DFT results

| compound | symmetry | system | method | remark | result |
|---|---|---|---|---|---|
| alpha-Al2O3 | R-3c | Ga on Al's site next to Y on Al's site, charge -2 | r2SCAN | such values missed their lab check, which had only other elements | Al 2p binding-energy shift from the defect-free crystal in the initial-state approximation (average of 3 atoms 2.9 Å from the defect center) -0.95 eV; Al 2p binding-energy shift from the defect-free crystal in the initial-state approximation (average of 3 atoms 3.1 Å from the defect center) -1.13 eV |
| wurtzite AlN | - | Ge-C pair (Ge<sub>Al</sub>–C<sub>N</sub>), net charge -2 e | r2SCAN | such values missed their lab check, which had only other elements | Al 2p binding-energy shift from the defect-free crystal in the initial-state approximation (average of 3 atoms 2.5 Å from the defect center) -1.22 eV; initial-state Al 2p BE shift vs. pristine bulk (one atom, 3.2 Å from defect center) -0.82 eV; Al 2p binding-energy shift from the defect-free crystal in the initial-state approximation (average of 2 atoms 3.6 Å from the defect center) -0.95 eV; Al 2p binding-energy shift from the defect-free crystal in the initial-state approximation (average of 2 atoms 3.7 Å from the defect center) -0.80 eV |